{"compound": "Co on Rh(111)-supported pseudomorphic bilayer Cu (one adatom)", "method": "DFT-PBEsol", "remark": "the added element's arrangement is assumed", "distance to the nearest Cu atom (at its lowest site) [Å]": 2.31, "height above the clean surface's outermost atom (at its lowest site) [Å]": 1.59, "Bader charge (at its lowest site) [e]": 0.11, "magnitude of its Hirshfeld spin moment (at its lowest site) [μB]": 2.05, "energy in the hcp hollow less that in the fcc hollow [eV]": -0.020}
{"compound": "single Ag adatom on Cu(110) with both in-plane lattice constants reduced by 1.5%", "method": "r2SCAN+rVV10", "distance to the nearest Cu atom (at its lowest site) [Å]": 2.59, "height above the clean surface's outermost atom (at its lowest site) [Å]": 1.41, "Bader charge (at its lowest site) [e]": -0.07, "magnitude of its Hirshfeld spin moment (at its lowest site) [μB]": 0.00}